crystal & space group & case & method & result \\
\hline
tetragonal Ga$_{2}$Al$_{3}$Bi$_{5}$ & I-4m2 & with the lattice vectors of Ga$_{2}$Al$_{3}$Sb$_{5}$ & DFT-r2SCAN & lowest Γ-point phonon frequency excluding acoustic modes (imaginary reported as negative) 27.21 cm⁻¹ \\
LiBiF6 & P312 & - & HISS & calculated min. direct gap 6.651 eV \\
tetragonal Hg$_{2}$Mg$_{2}$Se$_{3}$Te & P-4m2 & (100) in-plane biaxial strain of +0.8% & PET-MAD-S 1.6 (machine-learned potential) & elastic strain energy 0.842 meV/atom; average in-plane normal stress (+ tensile, − compressive) 0.568 GPa \\
tetragonal Zr$_{2}$PdGa & P4/mmm & - & DFT-r2SCAN & c-axis resistivity–mean free path product 18.77 10⁻¹⁶ Ω m² \\
TaNi2Si2 & I4/mmm & - & DFT-PBEsol & D(E) averaged from about 0.2 eV below to about 0.2 eV above E$_{F}$ 0.498 states/eV per atom \\
rhombohedral Hg$_{2}$Zn$_{5}$S$_{5}$Te$_{2}$ & R3m & - & DFT-r2SCAN & calculated band gap 0.2 eV \\
orthorhombic GaAlB$_{2}$N$_{4}$ & Amm2 & - & DD-r2SCANH & calculated min. direct gap 5.148 eV \\
rhombohedral Ru$_{2}$NiCu & R-3m & - & HISS & calculated band gap 0.0 eV \\